Computed values

fluorinated (-111)-oriented surface of monoclinic-phase HfO2 with fluorine at 18.3 atoms per square nanometre, one impact of a neutral 25 eV Ar atom, incident along the normal, aimed at a point 0.1 Å from the highest atom, which is F, on a line that passes 0.08 Å from F 1.8 Å above the top and 0.69 Å from Hf at the top, slab at 0 K, at the moment of the greatest force on the projectile | r²SCAN molecular dynamics (remark: the total energy wasn't well conserved; one trajectory, not a mean) | Ek(projectile): 7.26 eV